{"formula": "MgOs2O6", "sg": "Pnn2, No. 34", "xc": "HSE", "net magnetic moment [μB per atom]": 0.00}
{"formula": "Al2SnAs2", "sg": "P3m1, No. 156", "xc": "r2SCAN+rVV10", "net magnetic moment [μB per atom]": 0.00}
{"formula": "HfB2O5", "sg": "P21/c", "xc": "PBE0", "net magnetic moment [μB per atom]": 0.00}
{"formula": "Cs2Cr3H10", "sg": "C2/m", "xc": "r²SCAN", "remark": "the magnetic order is undecided", "net magnetic moment [μB per atom]": 0.27}
{"formula": "SrTaSO7", "sg": "Cm, No. 8", "xc": "r²SCAN", "remark": "the magnetic order is undecided", "net magnetic moment [μB per atom]": 0.05}
{"formula": "Ge3As6S", "sg": "P21/c, No. 14", "xc": "r2SCAN+rVV10", "net magnetic moment [μB per atom]": 0.00}
{"formula": "HgNbSe3", "sg": "P1, No. 1", "xc": "r2SCAN+rVV10", "remark": "the magnetic order is undecided", "net magnetic moment [μB per atom]": 0.17}
{"formula": "GeNb2O5", "sg": "P-1", "xc": "r²SCAN", "net magnetic moment [μB per atom]": 0.00}